DFT results

Formula  Symmetry  System  Functional  Remark  Result
rhombohedral Al₅In₂Sb₄As₃  R3m  under 1 GPa  GW (G₀W₀@PBEsol)  -  calculated lowest direct bandgap 1.135 eV
tetragonal Zr₃Te₂  I4/mmm  -  r²SCAN+D3(BJ)  -  density 6.912 g/cc; average nearest-neighbour interatomic distance 2.947 Å; unit-cell edge length a 3.748 Å; c 18.09 Å; average Zr-site bond length (first coordination sphere) 3.267 Å
Mn2InC2  Cmmm  -  HSE06  not the ground state; doubtful  lowest zone-center optical phonon frequency (negative if imaginary) 36.07 cm^-1
orthorhombic WTa  Cmmm  -  PBEsol  -  volume 16 Å^3/atom